- weberite-type Na2Te2O7: r2SCAN+D3(BJ)-ATM theoretical largest gap near EF 1.656 eV, theoretical HOMO-LUMO gap 1.656 eV
- In5Al3P2As6 (Cm), C substituting for P (next to 2 Al and 2 In), 1 in 4: HSE06 theoretical largest gap near EF 1.027 eV, theoretical HOMO-LUMO gap 0.000 eV
- AcZnPO (R-3m): HSE06 theoretical largest gap near EF 1.835 eV, theoretical HOMO-LUMO gap 1.835 eV
- beta-SnB4O7: PBEsol theoretical largest gap near EF 3.474 eV, theoretical HOMO-LUMO gap 3.474 eV
- tetragonal CuGaSiSe4 (I-4, no. 82), Cd_Ga center, 1 in 5: r2SCAN theoretical largest gap near EF 1.862 eV, theoretical HOMO-LUMO gap 0.000 eV
- trigonal SrBi2O6 (P-31m, no. 162), P_O center, 1 in 18: HSE06 (remark: doubtful) theoretical largest gap near EF 0.926 eV [experiment: undoped SrBi2O6 (P-31m): optical gap = 2.0 eV (diffuse reflectance)]
- Hg3Zn3Se2Te4 (Pmm2), Ga substituting for Hg (site 2 of 3), 1 in 6: HSE06 theoretical largest gap near EF 0.444 eV, theoretical HOMO-LUMO gap 0.000 eV
- orthorhombic CaAl2S2Se2 (Cccm, no. 66), neutral Va_Se center, 56-atom cell: HSE06 theoretical largest gap near EF 2.991 eV, theoretical HOMO-LUMO gap 2.991 eV
- monoclinic Cd4SSe3 (Pm, no. 6), neutral S_i center, 32-atom cell: HSE06 theoretical largest gap near EF 1.151 eV, theoretical HOMO-LUMO gap 1.151 eV
- wurtz-kesterite Li2ZnSnSe4, Na_Li center (site 1 of 2), 1 in 8: HISS theoretical largest gap near EF 3.088 eV, theoretical HOMO-LUMO gap 3.088 eV [experiment: undoped Li2ZnSnSe4 (monoclinic, Pc): band gap = 1.87 eV]
- monoclinic Ba2V3O9 (P21, no. 4), La_Ba center (10-fold site), 1 in 4: HISS (remark: doubtful) theoretical largest gap near EF 2.415 eV, theoretical HOMO-LUMO gap 2.415 eV
- monoclinic CoB2O4 (C2/c, no. 15), Ga_Co center, 25% Ga: PBEsol (remark: not the ground state) theoretical largest gap near EF 0.468 eV, theoretical HOMO-LUMO gap 0.352 eV
- corundum-type In2S3, Pd_In center, 6.25% Pd: BEEF-vdW (remark: doubtful: the moment doesn't fit the electron count, so bands are partly filled on this k-mesh) theoretical largest gap near EF 0.465 eV, theoretical HOMO-LUMO gap 0.000 eV [experiment: undoped In2S3 (I41/amd): band gap = 2.1 eV]
- monoclinic Zn4S3Se (Cm, no. 8), neutral Va_Se center (site 1 of 2), 32-atom cell: DD-r2SCANH theoretical largest gap near EF 2.776 eV, theoretical HOMO-LUMO gap 2.776 eV
- BaAgAuS2 (C2/m): DD-RSH-CAM theoretical largest gap near EF 1.923 eV, theoretical HOMO-LUMO gap 1.923 eV
- triclinic MgZnSe2 (P1, no. 1), Al_Zn center (site 2 of 3), 1 in 6: HSE06 theoretical largest gap near EF 2.610 eV, theoretical HOMO-LUMO gap 0.000 eV